First-principles data

Mo2RhPt [P4mm] was studied in DFT-PBEsol, where its ρ(300 K) equals 12.6 μΩ·cm.